Q: What does DFT (r2SCAN) give for MgPt9In2 (No. 123)?
A: The unscreened free-carrier plasma energy ħω_p is 4.75 eV, the minimum principal-axis bare plasma energy ħω_p,min is 4.03 eV, the energy of the lowest-lying plasmon is 22.88 eV, the total solar absorptance of an opaque surface is 36 %, the T_vis of a 10 nm film is 13 % and the spectral width of the indefinite-permittivity range is 0.00 eV.

Task: estimate the DFT (r2SCAN) result for BaMg4AgIn2 (No. 166).
Answer: unscreened free-carrier plasma energy ħω_p 3.74 eV, minimum principal-axis bare plasma energy ħω_p,min 2.89 eV, energy of the lowest-lying plasmon 9.99 eV, plasmonic quality factor −ε_1/ε_2 at 633 nm 0.17, total solar absorptance of an opaque surface 34 % and T_vis of a 10 nm film 13 %

Q: What does DFT (r2SCAN) give for ThIr2Zn2 (No. 123)?
A: The unscreened free-carrier plasma energy ħω_p is 4.59 eV, the minimum principal-axis bare plasma energy ħω_p,min is 3.63 eV, the energy of the lowest-lying plasmon is 15.26 eV, the total solar absorptance of an opaque surface is 41 %, the T_vis of a 10 nm film is 18 % and the spectral width of the indefinite-permittivity range is 0.00 eV.

Q: What does DFT (r2SCAN) give for La3Pd3Ga8 (No. 71)?
A: The unscreened free-carrier plasma energy ħω_p is 2.76 eV, the minimum principal-axis bare plasma energy ħω_p,min is 2.52 eV, the energy of the lowest-lying plasmon is 13.41 eV, the total solar absorptance of an opaque surface is 41 %, the T_vis of a 10 nm film is 16 % and the spectral width of the indefinite-permittivity range is 0.00 eV.

Task: estimate the DFT (r2SCAN) result for La3ScAl8 (No. 156).
Answer: unscreened free-carrier plasma energy ħω_p 3.22 eV, minimum principal-axis bare plasma energy ħω_p,min 3.13 eV, energy of the lowest-lying plasmon 13.39 eV, plasmonic quality factor −ε_1/ε_2 at 633 nm 0.06, total solar absorptance of an opaque surface 37 % and T_vis of a 10 nm film 15 %

Task: estimate the DFT (r2SCAN) result for TaBe2 (Fd-3m).
Answer: unscreened free-carrier plasma energy ħω_p 3.49 eV, plasmonic quality factor −ε_1/ε_2 at 633 nm 0.45, total solar absorptance of an opaque surface 38 %, T_vis of a 10 nm film 32 % and mean imaginary dielectric constant ε₂ due to interband transitions at wavelengths of 800 to 2500 nm 56

Q: What does DFT (r2SCAN) give for Sr6ZnIn5 (Cmmm)?
A: The unscreened free-carrier plasma energy ħω_p is 4.63 eV, the minimum principal-axis bare plasma energy ħω_p,min is 3.92 eV, the energy of the lowest-lying plasmon is 10.05 eV, the plasmonic quality factor −ε_1/ε_2 at 633 nm is 0.62, the total solar absorptance of an opaque surface is 34 % and the T_vis of a 10 nm film is 35 %.

Task: estimate the DFT (r2SCAN) result for Hf2As (No. 62).
Answer: unscreened free-carrier plasma energy ħω_p 3.21 eV, minimum principal-axis bare plasma energy ħω_p,min 2.19 eV, energy of the lowest-lying plasmon 19.17 eV, total solar absorptance of an opaque surface 47 %, T_vis of a 10 nm film 24 % and spectral width of the indefinite-permittivity range 0.00 eV